First-principles data

| Compound | System | Method | Remark | Average Peierls-type barrier for one-step motion of a flat domain wall [mJ/m²] |
|---|---|---|---|---|
| the 180° domain wall on (100) in tetragonal Pb0.667Sr0.333TiO3 | one random arrangement of 180 sites | PBEsol on r²SCAN+rVV10 geometries | not checked against measurements; its three steps pass no Sr | 30 |